Calculated properties

We ran r2SCAN+rVV10 on V2O5 (space group C2/m) and found that its G is 30 GPa and its elastic modulus (E) is 77 GPa. We ran r²SCAN on AlB2-type ZrB2 (space group P6/mmm) and found that its G is 237.5 GPa and its elastic modulus (E) is 538 GPa. As measured, it has a shear modulus of 220 GPa (ceramic) and a Young's modulus of 503 GPa (hexagonal). When Ru3As2P4 (space group Pnnm) is calculated with r²SCAN, the G is 139 GPa and the elastic modulus (E) is 334 GPa. When Rh5Pd3P4 (space group P-43m) is calculated with r²SCAN, the G is 73 GPa and the elastic modulus (E) is 196 GPa. We ran GGA-PBE on HfMo (space group P4/nmm) and found that its G is 62 GPa and its elastic modulus (E) is 164 GPa. We ran r²SCAN on La2Rh5B4 (space group Fmmm) and found that its G is 91 GPa and its elastic modulus (E) is 234 GPa. We ran r²SCAN on Os2WAl (space group Fm-3m) and found that its G is 104 GPa and its elastic modulus (E) is 280 GPa. When Tl2BiSbO4 (space group C2) is calculated with r2SCAN+rVV10, the G is 16 GPa and the elastic modulus (E) is 40 GPa.